Computed values

[PET-MAD-S 1.6 (machine-learned potential)] Al₂NbV₃N₂ [P3m1]: Voigt–Reuss–Hill shear modulus = 99.30 GPa, Hill-averaged Young's modulus = 247.0 GPa, C11 = 245.9 GPa, C12 = 61.53 GPa, C13 = 135.4 GPa, C33 = 360.9 GPa
[PET-OMat-S (machine-learned potential)] Sn₄Au₂Pd [R3̄m]: Voigt–Reuss–Hill shear modulus = 10.35 GPa, Hill-averaged Young's modulus = 29.69 GPa, C11 = 90.24 GPa, C12 = 79.33 GPa, C13 = 55.57 GPa, C33 = 109.9 GPa